First-principles data

Formula, Symmetry, System, experiment, Method, Remark, Surface formation energy [J m-2]
(001)-oriented B20 cobalt monosilicide surface, P213, slab thickness = 8.8 Å, -, DFT (LDA), doubtful: it includes the strain energy of another functional's geometry, 2.37
(010)-oriented TiMo3N2 surface, Imm2, slab thickness = 4.2 Å, -, DFT-r2SCAN, -, 1.92
Ag, R-3m, "(0001) surface, 4.9 Å film", Ag (Fm-3m): mean surface energy = 1.13 J/m² (solid-vapor), PET-OMat-S (machine-learned potential), -, 0.70
(0001)-oriented Mo3TlSe3 surface, P63/m, slab thickness = 6.7 Å, -, MACE-MPA-0 (machine-learned potential), -, 0.71
(110)-oriented LiPdGa2 surface, Fm-3m, slab thickness = 8.8 Å, -, rev-vdW-DF2, doubtful: it includes the strain energy of another functional's geometry, 0.86
(010)-oriented AuCuSn8 surface, C222, slab thickness = 11.8 Å, -, DFT-PBE, -, 0.31
(001)-oriented MoFe2B4 surface, Immm, slab thickness = 12.5 Å, -, SevenNet-0 (machine-learned potential), -, 2.29
(010)-oriented ordered Sn0.5Ge0.5O2 surface, Cmmm, slab thickness = 6.6 Å, -, DFT-PBE, -, 0.81
powellite (calcium molybdate), -, "(001) face, slab thickness = 11.3 Å", -, DFT-PBEsol, -, 0.47
(11-20)-oriented RuRh surface, R-3m, slab thickness = 4.0 Å, -, PET-OMAD-S (machine-learned potential), -, 2.92
AuCu3OS, R3m, "(11-20) surface, 9.8 Å film", -, DFT-PBE, -, 0.41
MgSiN2 (magnesium silicon nitride), R3m, "(11-20) face, slab thickness = 6.2 Å", -, DFT-PBE, -, 0.99
(11-20)-oriented Ni2H surface, R-3m, slab thickness = 6.4 Å, -, DFT-PBE, -, 1.92
(111)-oriented fluorite cadmium(II) fluoride surface, Fm-3m, slab thickness = 6.3 Å, -, PET-MAD-S 1.6 (machine-learned potential), -, 0.51
(110)-oriented ordered Mg0.75Zn0.25O surface, P4/mmm, slab thickness = 10.6 Å, -, DFT-PBE, doubtful: it includes the strain energy of another functional's geometry, 0.77
(001)-oriented LuAgSe2 surface, P212121, slab thickness = 6.7 Å, -, DFT-PBEsol, -, 0.47